First-principles data

We ran PBEsol on Ti3Se in Cmcm and found that its bulk modulus is 139 GPa.
We ran PBEsol on Y$_{3}$Cu$_{4}$Ge$_{4}$ in #71 and found that its bulk modulus is 110 GPa.
When ordered Ge$_{2}$Si$_{2}$H$_{3}$Cl$_{5}$ in #2 is calculated with rVV10, the bulk modulus is 10 GPa.
We ran PBEsol on FeRu$_{2}$Ga in #225 (at a pressure of 6 GPa) and found that its bulk modulus is 272 GPa.
We ran LDA on AuS$_{2}$Cl in #20 (remark: doubtful: it relaxed to a cell whose proportions differ from the given one's by over 8%) and found that its bulk modulus is 33 GPa.
When MgIn$_{2}$Se$_{4}$ in #111 is calculated with PET-OMat-S (machine-learned potential), the bulk modulus is 29 GPa.
When Sc4MnRu in Pmmn is calculated with PET-OMat-S (machine-learned potential), the bulk modulus is 67 GPa.
When La4Al3Cd in C2/m is calculated with PBEsol, the bulk modulus is 56 GPa.